Relaxed structures from a DFT study of these cases:
- an O vacancy with 2 N in place of 2 O beside it near the interface of Al2O3 on Al0.25Ga0.75N(0001)
- an O vacancy near the interface of Al2O3 on Al0.25Ga0.75N(0001)

They can include metastable forms and reference structures, such as a clean host or a free molecule. Learned potentials proposed many of the starting structures, and made any amorphous part.

A periodic cell (Al71Ga56H4N77O76), relaxed in HSE06:
284
Lattice="11.4785 0 0 -0.4415 11.47 0 -0.3357 -0.4538 23.5157" pbc="T T T"
N 3.478 0.885 0.018
N 5.568 3.175 0.056
N 2.524 4.008 0.12
N 10.944 4.79 0.119
N 7.829 5.486 0.081
N 0.797 10.085 0.066
N 0.353 1.677 0.21
N 8.719 2.39 0.165
N 4.698 6.289 0.216
N 6.907 8.589 0.201
N 6.527 0.156 0.332
N 1.728 7.081 0.301
N 10.025 7.843 0.344
N 3.935 9.327 0.262
N 9.107 10.92 0.336
Al 5.163 1.451 0.732
Ga 2.178 2.185 0.724
Ga 7.341 3.709 0.695
Ga 10.473 3.002 0.755
Ga 4.312 4.462 0.775
Ga 1.213 5.253 0.812
Ga 9.563 5.994 0.813
Ga 6.529 6.757 0.789
Ga 2.556 10.621 0.766
Ga 10.952 11.332 0.813
Al 8.276 0.711 0.893
Al 3.478 7.572 0.864
Ga 0.344 8.348 0.861
Ga 8.654 9.091 0.909
Al 5.653 9.828 0.874
N 5.166 1.376 2.682
N 2.152 2.16 2.706
N 10.516 2.957 2.71
N 7.394 3.711 2.698
N 4.311 4.48 2.738
N 6.517 6.785 2.75
N 2.549 10.653 2.734
N 8.238 0.664 2.774
N 1.238 5.291 2.768
N 9.609 6 2.774
N 3.397 7.55 2.754
N 0.389 8.293 2.807
N 8.719 9.076 2.828
N 5.654 9.874 2.762
N 10.947 11.355 2.761
Al 6.498 0.163 3.349
Al 3.437 0.916 3.343
Ga 5.631 3.178 3.32
Ga 0.365 1.684 3.357
Ga 8.737 2.46 3.35
Ga 2.546 3.965 3.355
Ga 10.951 4.733 3.384
Ga 7.829 5.489 3.363
Ga 4.75 6.27 3.367
Al 1.681 7.031 3.389
Ga 10.065 7.794 3.394
Ga 6.95 8.564 3.417
Ga 3.867 9.352 3.37
Ga 0.808 10.099 3.408
Ga 9.163 10.87 3.404
N 6.524 0.144 5.256
N 3.404 0.871 5.264
N 0.32 1.699 5.319
N 8.795 2.449 5.308
N 5.64 3.187 5.279
N 2.549 3.959 5.312
N 10.941 4.685 5.345
N 7.816 5.521 5.323
N 4.801 6.291 5.331
N 1.678 7.014 5.293
N 3.853 9.361 5.331
N 10.043 7.819 5.353
N 6.995 8.537 5.372
N 0.835 10.1 5.357
N 9.18 10.805 5.362
Ga 8.295 0.654 5.916
Ga 5.178 1.4 5.898
Al 10.514 2.939 5.948
Ga 7.417 3.697 5.895
Ga 4.325 4.483 5.905
Ga 9.62 6.001 5.921
Al 6.538 6.785 5.922
Ga 3.439 7.554 5.946
Ga 5.648 9.833 5.948
Al 2.559 10.605 5.94
Ga -0.079 -0.106 5.963
Ga 2.103 2.174 5.952
Ga 1.231 5.235 5.973
Ga 0.36 8.3 5.955
Al 8.735 9.054 5.96
N 5.169 1.403 7.847
N 7.441 3.641 7.836
N 6.551 6.78 7.815
N 2.582 10.57 7.846
N -0.04 -0.082 7.919
N 8.302 0.671 7.869
N 2.073 2.208 7.932
N 10.514 2.887 7.86
N 4.284 4.467 7.854
N 9.642 5.979 7.857
N 3.464 7.585 7.913
N 0.377 8.276 7.909
N 8.745 9.053 7.875
N 5.619 9.824 7.92
N 1.27 5.21 7.956
Al 8.763 2.413 8.439
Ga 5.64 3.19 8.43
Ga 7.859 5.458 8.405
Ga 4.796 6.257 8.448
Ga 6.525 0.167 8.493
Ga 3.404 0.894 8.509
Al 0.342 1.665 8.535
Al 2.582 3.95 8.509
Ga 10.926 4.699 8.537
Ga 10.084 7.752 8.518
Ga 6.971 8.553 8.531
Al 3.874 9.348 8.496
Ga 9.21 10.859 8.489
Ga 1.713 7.025 8.564
Ga 0.817 10.059 8.552
N 8.791 2.417 10.318
N 7.837 5.409 10.306
N 6.494 0.184 10.442
N 5.612 3.205 10.367
N 2.669 3.965 10.427
N 4.861 6.226 10.386
N 3.877 9.392 10.405
N 9.232 10.856 10.424
N 3.371 0.861 10.474
N 0.31 1.66 10.475
N 10.893 4.69 10.51
N 10.101 7.723 10.456
N 0.848 10.006 10.516
N 1.788 7.014 10.567
N 6.946 8.597 10.59
Ga 7.416 3.633 10.905
Ga 5.127 1.462 11.022
Al 10.458 2.907 11.017
Al 4.421 4.504 10.987
Ga 1.256 5.192 10.99
Ga 3.629 7.573 10.999
Ga 8.823 9.083 11.003
Al 5.589 9.936 11.027
Ga 8.312 0.653 11.052
Ga 2.082 2.205 11.066
Ga 6.66 6.699 11.069
Al 2.539 10.582 11.114
Ga -0.048 -0.192 11.171
Ga 9.48 5.999 11.195
Ga 0.374 8.208 11.208
H 8.368 0.651 12.592
O 7.305 3.206 12.731
O 4.886 4.734 12.736
O 4.61 7.526 12.728
O 5.23 10.235 12.739
O 10.346 2.902 12.834
O 1.132 4.995 12.799
N 8.392 6.256 12.804
O 9.199 9.113 12.811
O 4.686 1.947 12.861
O 2.503 10.807 12.887
O 1.807 2.411 12.969
O -0.237 10.812 12.996
O 0.238 7.874 13.104
Al 5.686 3.297 13.641
Al 0.39 3.593 13.629
Al 8.338 7.867 13.642
Al 8.736 2.765 13.732
Al 4.271 6.087 13.751
Al 5.303 8.795 13.771
Al 10.684 9.278 13.941
Al 3.994 11.036 13.897
Al 3.244 2.223 13.97
Al 0.804 6.359 13.997
Al 1.56 -0.256 14.179
O 2.631 6.39 14.266
O 10.843 5.225 14.373
Al 9.079 5.637 14.526
N 6.892 8.509 14.585
O 8.679 1.241 14.655
O 4.111 3.525 14.812
O 5.552 0.473 14.926
O 3.13 0.682 14.915
O 9.623 7.535 14.912
O 4.121 9.485 14.882
O 8.896 3.923 15.014
O 0.447 0.812 15.125
O 6.632 2.909 15.132
O 0.736 9.688 15.108
O 9.481 10.18 15.162
Al 10.172 0.441 15.316
O 0.793 3.387 15.341
O 4.959 6.427 15.295
Al 7.065 1.116 15.514
O 7.569 5.847 15.677
Al 7.915 9.566 15.786
O 0.882 6.272 15.939
Al 6.47 7.224 15.964
Al 2.643 6.443 16.062
Al 7.459 4.132 16.235
Al -0.16 4.813 16.184
Al 4.587 0.845 16.448
O 7.261 11.034 16.45
Al 4.332 3.947 16.539
Al 0.542 2.008 16.567
Al 4.031 9.141 16.596
Al 9.625 7.483 16.745
O 2.568 8.127 16.678
Al 1.001 9.067 16.73
O 10.298 1.39 16.775
O 8.014 8.209 16.926
O 9.948 5.768 16.976
O 6.204 1.392 17.136
O 3.819 2.331 17.128
O 3.16 5.158 17.193
O 5.342 8.08 17.21
O 5.903 4.394 17.271
O 10.848 8.659 17.296
O 3.965 10.75 17.351
O -0.134 3.534 17.535
O 8.523 3.779 17.678
Al 7.194 0.296 17.994
O 1.516 1.362 17.989
Al 9.608 2.446 17.98
O 1.561 9.805 18.309
Al 9.093 5.325 18.6
O 8.514 1.146 18.677
Al 3.264 2.268 18.818
Al 5.056 7.617 18.906
O 9.669 7.187 19.031
Al 10.23 9.148 18.953
Al 1.503 -0.083 19.059
Al 5.863 4.556 19.074
O 5.906 10.724 19.137
O -0.648 10.903 19.11
O 2.116 3.638 19.202
Al 2.874 5.286 19.151
O 4.604 5.946 19.226
O 1.583 6.592 19.218
O 3.725 8.758 19.245
O 8.665 10.036 19.218
Al 0.29 3.417 19.327
Al 4.087 10.602 19.258
O 3.381 0.55 19.483
O 10.597 2.089 19.456
Al 1.92 8.393 19.495
Al 9.873 0.403 19.558
O 4.785 3.187 19.557
O 10.627 4.873 19.568
O 7.508 5.133 19.594
Al 7.104 9.595 19.741
Al -0.232 6.624 19.77
O 6.466 8.014 19.815
O 0.117 8.475 19.975
O 1.561 -0.353 20.996
O 2.999 5.103 21.148
O 6.706 2.011 21.244
O 0.548 3.544 21.215
O 3.955 10.537 21.2
O 9.304 0.536 21.289
O 2.044 8.567 21.328
O 3.383 2.222 21.44
Al 5.209 2.856 21.42
O 5.755 4.696 21.418
Al 3.148 0.389 21.542
O 8.921 3.767 21.489
Al 7.566 5.042 21.52
O 10.828 6.311 21.522
O 7.228 9.666 21.511
O 7.992 6.837 21.632
O 4.803 7.562 21.607
O 10.006 9.198 21.643
Al 0.461 9.51 21.617
Al 2.236 3.594 21.742
Al 10.584 4.473 21.705
Al 8.325 2.039 21.783
Al 6.603 7.987 21.768
Al 4.43 5.824 21.863
Al 3.65 8.921 21.909
Al 9.6 7.467 22.03
Al 8.739 10.4 22.028
H 0.01 1.2 22.707
H 6.223 -0.321 22.824
H 1.363 6.651 22.798

A periodic cell (Al71Ga56H4N77O76), relaxed in HSE06:
284
Lattice="11.4785 0 0 -0.4415 11.47 0 -0.3357 -0.4538 23.5157" pbc="T T T"
N 3.474 0.886 0.018
N 5.561 3.175 0.056
N 2.518 4.008 0.125
N 10.936 4.79 0.121
N 7.821 5.487 0.083
N 0.792 10.084 0.065
N 0.348 1.678 0.211
N 8.711 2.392 0.164
N 4.692 6.291 0.221
N 6.901 8.59 0.201
N 6.522 0.157 0.332
N 1.723 7.081 0.302
N 10.018 7.844 0.341
N 3.93 9.328 0.263
N 9.103 10.921 0.335
Al 5.159 1.451 0.734
Ga 2.173 2.183 0.728
Ga 7.335 3.71 0.698
Ga 10.467 3.001 0.755
Ga 4.307 4.462 0.78
Ga 1.206 5.254 0.815
Ga 9.557 5.996 0.814
Ga 6.523 6.76 0.793
Ga 2.551 10.622 0.768
Ga 10.947 11.332 0.814
Al 8.272 0.711 0.894
Al 3.471 7.574 0.868
Ga 0.337 8.347 0.86
Ga 8.65 9.093 0.91
Al 5.648 9.83 0.876
N 5.165 1.376 2.682
N 2.151 2.159 2.708
N 10.514 2.956 2.71
N 7.392 3.71 2.7
N 4.31 4.48 2.739
N 2.548 10.654 2.734
N 8.236 0.664 2.773
N 1.237 5.291 2.769
N 9.607 6.001 2.773
N 6.516 6.786 2.75
N 3.395 7.551 2.756
N 0.387 8.293 2.806
N 8.717 9.077 2.827
N 5.652 9.874 2.762
N 10.945 11.355 2.761
Al 3.438 0.916 3.346
Ga 5.63 3.177 3.324
Al 6.497 0.163 3.351
Ga 0.364 1.684 3.359
Ga 8.736 2.458 3.353
Ga 2.545 3.965 3.357
Ga 10.948 4.732 3.384
Ga 7.827 5.488 3.364
Ga 4.748 6.27 3.369
Al 1.68 7.031 3.39
Ga 10.063 7.795 3.394
Ga 6.949 8.565 3.418
Ga 3.866 9.353 3.372
Ga 0.807 10.099 3.407
Ga 9.161 10.87 3.406
N 6.526 0.143 5.256
N 3.409 0.872 5.266
N 0.323 1.699 5.32
N 8.797 2.446 5.309
N 5.642 3.184 5.282
N 2.552 3.958 5.312
N 10.943 4.683 5.342
N 7.819 5.519 5.321
N 4.805 6.29 5.329
N 1.68 7.013 5.293
N 3.856 9.361 5.331
N 10.044 7.82 5.351
N 6.998 8.538 5.37
N 0.838 10.102 5.354
N 9.182 10.806 5.364
Ga 8.294 0.652 5.923
Ga 5.183 1.397 5.906
Al 10.516 2.938 5.949
Ga 7.42 3.695 5.895
Ga 4.328 4.483 5.907
Ga 9.623 6 5.917
Al 6.542 6.786 5.919
Ga 3.444 7.553 5.948
Al 2.562 10.606 5.94
Ga -0.075 -0.105 5.965
Ga 2.107 2.174 5.954
Ga 1.233 5.233 5.97
Ga 0.363 8.302 5.951
Al 8.736 9.054 5.962
Ga 5.653 9.833 5.951
N 7.447 3.638 7.833
N 6.564 6.781 7.808
N 2.588 10.573 7.843
N -0.032 -0.08 7.921
N 8.301 0.667 7.877
N 5.178 1.396 7.858
N 2.081 2.209 7.933
N 10.518 2.885 7.861
N 4.293 4.466 7.855
N 1.274 5.206 7.95
N 9.651 5.979 7.852
N 3.473 7.583 7.912
N 0.382 8.281 7.901
N 8.751 9.055 7.877
N 5.628 9.82 7.917
Al 8.767 2.409 8.44
Ga 5.646 3.188 8.431
Ga 7.867 5.456 8.396
Ga 6.527 0.153 8.518
Ga 3.41 0.893 8.515
Al 0.35 1.667 8.536
Al 2.59 3.952 8.508
Ga 10.932 4.699 8.535
Ga 4.815 6.257 8.451
Ga 1.714 7.023 8.549
Ga 10.092 7.753 8.509
Ga 6.977 8.549 8.542
Al 3.882 9.352 8.494
Ga 9.216 10.861 8.49
Ga 0.827 10.061 8.554
N 8.799 2.407 10.319
N 7.86 5.396 10.291
N 5.623 3.204 10.369
N 2.678 3.972 10.427
N 4.893 6.229 10.382
N 10.116 7.725 10.448
N 3.883 9.401 10.389
N 9.247 10.864 10.424
N 6.495 0.159 10.478
N 3.379 0.867 10.481
N 0.324 1.669 10.478
N 10.898 4.69 10.513
N 1.778 7.011 10.538
N 0.862 10.011 10.521
N 6.967 8.586 10.592
Ga 7.429 3.629 10.893
Ga 5.139 1.461 11.029
Al 10.463 2.906 11.015
Al 4.435 4.513 10.981
Ga 1.26 5.196 10.983
Ga 3.614 7.574 10.956
Ga 8.839 9.088 10.989
Ga 8.317 0.645 11.061
Ga 2.096 2.213 11.07
Ga 6.71 6.684 11.103
Al 5.593 9.894 11.079
Al 2.559 10.584 11.123
Ga -0.031 -0.181 11.169
Ga 9.485 6.008 11.172
Ga 0.387 8.21 11.199
H 8.381 0.664 12.601
O 7.329 3.253 12.733
O 4.866 4.746 12.74
O 4.36 7.522 12.682
O 10.358 2.908 12.834
O 1.155 5.017 12.803
N 8.33 6.332 12.76
O 9.273 9.143 12.788
O 5.226 10.072 12.79
O 4.715 1.988 12.855
O 2.538 10.831 12.9
O 1.831 2.423 12.986
O -0.192 10.86 13
O 0.274 7.894 13.113
Al 5.705 3.328 13.632
Al 0.407 3.6 13.617
Al 8.349 7.948 13.624
Al 8.749 2.786 13.738
Al 4.183 6.087 13.723
Al 5.23 8.563 13.889
Al 10.733 9.332 13.92
Al 4.052 10.927 13.897
Al 3.289 2.218 13.965
Al 0.77 6.362 14.007
Al 1.597 -0.213 14.197
O 10.8 5.251 14.322
O 2.597 6.287 14.426
Al 9.025 5.677 14.484
N 6.949 8.624 14.568
O 8.689 1.264 14.657
O 4.123 3.548 14.826
O 5.559 0.449 14.903
O 3.143 0.703 14.945
O 9.605 7.523 14.895
O 4.079 9.448 14.932
O 8.899 3.96 15.018
O 5.125 6.828 14.957
O 0.461 0.841 15.145
O 6.643 2.916 15.123
O 0.756 9.723 15.118
O 9.524 10.207 15.154
Al 10.185 0.469 15.316
O 0.729 3.419 15.346
Al 7.058 1.121 15.503
O 7.531 5.862 15.664
Al 7.945 9.631 15.765
Al 6.561 7.333 15.943
O 0.725 6.296 15.98
Al 7.444 4.151 16.231
Al -0.285 4.799 16.16
Al 2.441 6.419 16.183
Al 4.554 0.815 16.417
O 7.292 11.081 16.459
Al 0.523 2.031 16.583
Al 4.292 3.902 16.566
Al 3.998 9.099 16.633
Al 9.627 7.5 16.717
O 2.504 8.109 16.736
O 10.287 1.395 16.79
Al 0.973 9.117 16.751
O 8.024 8.252 16.909
O 9.873 5.781 16.994
O 6.165 1.389 17.115
O 3.783 2.303 17.136
O 5.863 4.411 17.249
O 3.154 5.164 17.198
O 5.331 8.034 17.209
O 10.827 8.679 17.304
O 3.947 10.732 17.352
O -0.181 3.548 17.539
O 8.488 3.781 17.682
Al 7.17 0.321 17.993
O 1.485 1.387 18.024
Al 9.583 2.454 17.989
O 1.547 9.833 18.325
Al 9.063 5.34 18.614
O 8.485 1.164 18.691
Al 3.234 2.262 18.827
Al 5.055 7.608 18.911
Al 10.204 9.145 18.971
Al 1.478 -0.069 19.084
Al 5.844 4.558 19.062
O 9.655 7.204 19.064
O 5.888 10.737 19.132
O -0.668 10.906 19.127
O 2.097 3.648 19.2
Al 2.867 5.284 19.199
O 4.591 5.944 19.24
O 1.576 6.59 19.22
O 3.718 8.754 19.224
O 8.645 10.049 19.222
Al 0.268 3.423 19.329
Al 4.069 10.605 19.25
O 3.364 0.552 19.492
O 10.573 2.098 19.465
O 4.765 3.195 19.549
Al 1.912 8.399 19.49
Al 9.849 0.409 19.559
O 10.606 4.882 19.574
O 7.481 5.141 19.595
Al 7.083 9.614 19.747
Al -0.243 6.629 19.779
O 6.46 8.026 19.815
O 0.114 8.479 19.974
O 1.548 -0.346 21.009
O 6.694 2.016 21.239
O 0.537 3.55 21.216
O 2.987 5.104 21.158
O 3.945 10.534 21.195
O 9.288 0.539 21.293
O 2.041 8.57 21.323
O 3.372 2.226 21.439
Al 5.198 2.86 21.424
O 5.741 4.694 21.427
Al 3.141 0.389 21.545
O 8.906 3.774 21.489
Al 7.55 5.043 21.529
O 10.826 6.314 21.53
O 7.214 9.674 21.516
O 7.981 6.837 21.632
O 4.795 7.563 21.604
O 9.995 9.199 21.637
Al 0.455 9.51 21.618
Al 10.571 4.477 21.708
Al 8.313 2.043 21.783
Al 2.221 3.592 21.753
Al 6.596 7.991 21.769
Al 4.423 5.827 21.871
Al 3.643 8.923 21.913
Al 9.59 7.467 22.027
Al 8.73 10.403 22.028
H 0.007 1.198 22.707
H 6.22 -0.321 22.825
H 1.356 6.651 22.799

A periodic cell (Al71Ga56H4N77O76, charge -1, net moment 1 μB), relaxed in HSE06:
284
Lattice="11.4785 0 0 -0.4415 11.47 0 -0.3357 -0.4538 23.5157" pbc="T T T"
N 3.48 0.881 0.018
N 5.563 3.175 0.05
N 2.517 3.998 0.121
N 10.938 4.793 0.114
N 7.829 5.491 0.074
N 0.792 10.086 0.063
N 0.346 1.679 0.202
N 8.712 2.395 0.157
N 4.697 6.288 0.208
N 6.908 8.591 0.192
N 6.523 0.16 0.323
N 1.724 7.08 0.285
N 10.027 7.842 0.332
N 3.937 9.327 0.258
N 9.102 10.919 0.326
Al 5.161 1.454 0.731
Ga 2.173 2.177 0.723
Ga 10.465 3.004 0.75
Ga 7.335 3.714 0.689
Ga 4.307 4.462 0.769
Ga 1.208 5.252 0.805
Ga 9.558 5.997 0.809
Ga 6.525 6.761 0.782
Ga 2.554 10.62 0.761
Ga 10.944 11.334 0.806
Al 8.272 0.714 0.883
Al 3.475 7.572 0.851
Ga 0.342 8.349 0.854
Ga 8.654 9.091 0.9
Al 5.653 9.832 0.867
N 5.157 1.386 2.675
N 2.14 2.164 2.699
N 10.502 2.964 2.702
N 7.383 3.719 2.688
N 4.301 4.485 2.728
N 6.507 6.794 2.736
N 3.385 7.556 2.737
N 2.538 10.662 2.723
N 10.934 11.364 2.75
N 8.227 0.675 2.762
N 1.226 5.297 2.757
N 9.597 6.008 2.764
N 0.379 8.302 2.795
N 8.71 9.085 2.816
N 5.646 9.885 2.751
Al 6.488 0.175 3.344
Al 3.428 0.925 3.339
Ga 5.623 3.187 3.32
Ga 2.535 3.971 3.347
Ga 0.352 1.692 3.353
Ga 8.722 2.469 3.352
Ga 10.936 4.741 3.38
Ga 7.816 5.497 3.358
Ga 4.739 6.278 3.356
Al 1.669 7.039 3.377
Ga 10.053 7.801 3.385
Ga 6.939 8.573 3.408
Ga 3.856 9.361 3.355
Ga 0.795 10.11 3.399
Ga 9.149 10.882 3.398
N 6.509 0.166 5.245
N 3.392 0.889 5.254
N 0.301 1.714 5.309
N 8.772 2.466 5.306
N 5.63 3.203 5.275
N 2.532 3.969 5.296
N 10.917 4.697 5.334
N 7.796 5.535 5.308
N 4.783 6.306 5.309
N 1.655 7.027 5.273
N 10.021 7.832 5.333
N 3.832 9.379 5.305
N 0.815 10.12 5.341
N 9.16 10.827 5.349
N 6.977 8.554 5.353
Ga 8.274 0.672 5.928
Ga 5.164 1.419 5.904
Ga 2.084 2.185 5.947
Al 10.491 2.95 5.947
Ga 7.402 3.721 5.913
Ga 4.309 4.498 5.896
Ga 9.592 6.016 5.918
Al 6.518 6.801 5.913
Ga 3.419 7.572 5.923
Ga 0.337 8.318 5.938
Al 8.717 9.074 5.945
Ga 5.627 9.854 5.931
Al 2.541 10.623 5.927
Ga 11.379 -0.089 5.963
Ga 1.21 5.246 5.954
N 4.263 4.485 7.833
N 9.607 5.999 7.846
N 6.522 6.806 7.793
N 8.73 9.084 7.841
N 2.558 10.599 7.825
N -0.065 -0.058 7.915
N 8.274 0.696 7.882
N 5.151 1.431 7.852
N 2.048 2.221 7.92
N 10.486 2.894 7.852
N 7.426 3.68 7.854
N 1.242 5.219 7.923
N 3.429 7.613 7.872
N 0.343 8.305 7.879
N 5.585 9.856 7.88
Ga 5.622 3.223 8.443
Ga 4.763 6.289 8.434
Ga 6.493 0.179 8.511
Ga 3.385 0.915 8.512
Al 0.318 1.684 8.544
Al 8.738 2.439 8.464
Al 2.563 3.965 8.483
Ga 10.89 4.713 8.513
Ga 7.824 5.511 8.458
Ga 1.675 7.044 8.512
Ga 10.05 7.774 8.504
Ga 6.948 8.588 8.502
Al 3.849 9.37 8.473
Ga 0.797 10.084 8.537
Ga 9.185 10.876 8.499
N 8.768 2.453 10.346
N 4.768 6.264 10.343
N 5.595 3.255 10.377
N 2.64 3.972 10.391
N 7.79 5.504 10.362
N 10.062 7.744 10.428
N 3.842 9.413 10.363
N 9.215 10.883 10.434
N 6.451 0.196 10.466
N 3.355 0.888 10.477
N 0.294 1.68 10.492
N 10.868 4.69 10.464
N 1.699 7.024 10.484
N 6.932 8.68 10.468
N 0.837 10.037 10.497
Ga 7.403 3.716 10.924
Ga 1.214 5.195 10.888
Ga 5.115 1.504 11.028
Al 10.447 2.936 11.042
Al 4.376 4.552 10.977
Ga 3.513 7.591 10.957
Ga 8.776 9.098 10.992
Al 5.57 9.91 11.023
Ga 8.277 0.673 11.064
Ga 2.07 2.228 11.071
Ga 6.534 6.805 11.147
Ga 0.325 8.24 11.137
Al 2.537 10.597 11.106
Ga -0.065 -0.182 11.181
Ga 9.485 6.002 11.234
H 8.307 0.643 12.601
O 7.312 3.298 12.746
O 1.14 4.997 12.718
O 5.225 9.973 12.745
O 4.72 4.741 12.751
O 3.979 7.506 12.758
O 9.207 9.035 12.788
O 4.719 2.002 12.854
O 10.394 2.974 12.871
O 2.542 10.817 12.892
O 1.857 2.438 12.997
N 8.803 6.093 12.971
O 0.282 7.903 13.045
O -0.219 10.788 12.995
Al 5.689 3.362 13.633
Al 8.357 7.738 13.597
Al 0.479 3.59 13.681
Al 8.752 2.868 13.76
Al 3.994 6.047 13.768
Al 0.795 6.374 13.784
Al 5.224 8.427 13.81
Al 4.082 10.839 13.863
Al 3.307 2.179 13.981
Al 10.652 9.247 13.954
Al 1.141 11.187 14.184
N 6.954 8.501 14.531
O 8.703 1.286 14.617
O -0.399 5.324 14.579
O 2.403 6.195 14.607
Al 9.261 5.669 14.727
O 5.56 0.421 14.843
O 4.146 3.517 14.854
O 5.07 6.764 14.906
O 4.127 9.386 14.901
O 3.14 0.668 14.962
O 9.7 7.613 14.988
O 0.459 0.807 15.104
O 6.69 2.914 15.098
O 9.032 3.922 15.107
O 0.759 9.671 15.123
O 9.499 10.209 15.109
Al 10.174 0.454 15.272
Al 7.069 1.092 15.44
O 0.837 3.359 15.411
O 7.522 5.812 15.641
Al 7.95 9.548 15.699
Al 6.541 7.261 15.908
Al 7.494 4.119 16.229
Al -0.156 4.758 16.327
Al 4.556 0.766 16.377
Al 2.368 6.349 16.383
O 7.285 11.022 16.381
Al 0.543 1.95 16.572
Al 4.348 3.854 16.592
Al 4.019 9.047 16.591
O 2.514 8.096 16.743
O 10.308 1.304 16.79
O 0.753 6.143 16.819
Al 9.64 7.503 16.848
Al 0.991 9.106 16.769
O 9.76 5.719 16.874
O 8.003 8.226 16.916
O 6.179 1.342 17.058
O 3.815 2.256 17.142
O 5.318 7.958 17.192
O 5.914 4.366 17.266
O 3.264 5.115 17.28
O 10.827 8.761 17.316
O 3.961 10.682 17.325
O -0.211 3.43 17.569
O 8.49 3.709 17.712
Al 7.19 0.263 17.918
O 1.508 1.341 18.022
Al 9.609 2.392 17.971
O 1.573 9.81 18.359
Al 9.07 5.275 18.566
O 8.495 1.095 18.656
Al 3.244 2.231 18.816
O 9.712 7.159 18.917
Al 5.074 7.58 18.905
Al 10.258 9.179 18.976
Al 1.51 -0.09 19.104
Al 5.874 4.539 19.066
O 5.909 10.703 19.089
O 2.097 3.602 19.222
Al 2.913 5.231 19.231
O 8.68 10.019 19.247
Al 4.089 10.576 19.223
O -0.64 10.91 19.179
Al 0.266 3.375 19.343
O 4.636 5.925 19.299
O 3.747 8.731 19.251
O 1.666 6.569 19.352
O 3.391 0.526 19.49
O 10.556 2.062 19.495
O 10.627 4.856 19.527
Al 1.945 8.371 19.518
Al 9.847 0.383 19.569
O 4.767 3.19 19.552
O 7.51 5.13 19.591
Al -0.197 6.591 19.712
Al 7.102 9.593 19.727
O 6.478 8.007 19.809
O 0.124 8.445 19.973
O 1.573 -0.351 21.023
O 6.698 2.004 21.236
O 0.535 3.532 21.225
O 3.026 5.047 21.175
O 3.979 10.527 21.195
O 9.279 0.526 21.297
O 2.051 8.585 21.343
O 3.386 2.201 21.442
Al 5.205 2.853 21.421
O 5.772 4.678 21.43
Al 3.17 0.372 21.544
O 8.917 3.765 21.484
Al 7.571 5.042 21.515
O 10.812 6.296 21.478
O 7.215 9.667 21.501
O 8 6.838 21.619
O 4.811 7.555 21.611
O 10.008 9.191 21.634
Al 0.466 9.508 21.621
Al 2.227 3.56 21.75
Al 10.576 4.471 21.704
Al 8.317 2.035 21.776
Al 6.607 7.986 21.758
Al 4.45 5.813 21.854
Al 3.664 8.92 21.907
Al 9.61 7.459 22.019
Al 8.73 10.388 22.02
H 0.004 1.202 22.699
H 6.215 -0.316 22.815
H 1.357 6.65 22.782
